Computed values

r2SCAN on HSE06 geometries run on monoclinic ZrO2 (P21/c, no. 14), La–H defect pair (La_{Zr}–H_{i}), charge -1, spin 1/2, about C1 symmetry, nucleus: Zr with 7 O at 2.06 to 2.28 Å, 3.58 Å from the atom with the most spin (remark: hardly checked against measurements for such a metal; this charge is never the stable one; much of the isotropic part may be the PAW potential's error; the isotropic part is numerically unsure by about 3 MHz; the orbital term is left out, and may be large; the isotropic part lacks core polarization; in a test radical the isotropic part was over 25% off the all-electron value) finished: isotropic ⁹¹Zr hyperfine coupling a = -7.29 MHz